Simulation summary

Calculations on NbSSe (P-3m1) (P-3m1 order with 10% unlike pairs) with PET-OMat-S (machine-learned potential) (remark: doubtful: it includes the strain energy of another functional's geometry) yield an energy relative to the P-6m2 order with 30% unlike pairs of -5.331 meV/atom.
With LDA, we obtain for MoSSe (P-3m1) (P-3m1 order with 25% unlike pairs) (remark: doubtful: it includes the strain energy of another functional's geometry) an energy relative to the P-6m2 order with 30% unlike pairs of -2.957 meV/atom.
With PBE+D3(BJ), we obtain for NbSTe (P-6m2) (P-6m2 order with 5% unlike pairs) an energy relative to the P-6m2 order with 30% unlike pairs of 4.763 meV/atom.